DFT results

DFT-r2SCAN predicts that Pt at the Ir position in Fe₃Ir (space group P4/mmm, #123) (site fraction 1/8) has an a-axis lattice constant of 4.177 Å, a c-axis lattice parameter of 2.931 Å, a mean dopant-site bond length (CN = 8) of 2.567 Å and a ΔV_atom/V_atom of 0.385 %. HISS gives the (101̄0) Sc₄IrCu₂Al surface (space group R3̄m, #166) (d_slab = 5.3 Å) an electronic DOS in a window of about ±0.2 eV centered on the Fermi energy of 0.619 states/eV per atom. Stillinger-Weber (force field) gives Cd₂Hg₂STe₃ (space group R3m, #160) an elastic stiffness constant C44 of 17.14 GPa, a VRH Poisson's ratio of 0.322, a longitudinal wave velocity of the polycrystalline aggregate of 3.252 km s⁻¹, a v_t (polycrystal) of 1.667 km s⁻¹ and an elastic Debye temperature θ_D of 176.2 K. PBEsol+SOC gives scheelite-type uranium(IV) silicate a magnetic moment of 0.28 Bohr magnetons per atom. DFT-HSE06 gives the (100) Pd₇In surface (space group I4/mmm, #139) (d_slab = 3.9 Å) (remark: doubtful: it includes the strain energy of another functional's geometry) an E_surf of 1.45 J m-2. r2SCAN+SOC predicts that neutral interstitial N in Ti₅NbIr₆ (space group Immm, #71) (24-site supercell) (remark: doubtful: the average over energy may be far from the value at the Fermi level itself, and can even change the other way) has an electronic DOS in a window of about ±0.4 eV centered on the Fermi energy of 0.466 states/eV per atom. DFT (LDA) gives the (010) orthorhombic copper cadmium germanium selenide surface (d_slab = 13.7 Å) (remark: doubtful: it includes the strain energy of another functional's geometry) an E_surf of 0.64 J m-2. SevenNet-l3i5 (machine-learned potential) predicts that O substituting for N in Ti3GaN2 (space group P63/mmc) (1 in 16) has an energy of substitution of -0.74 eV.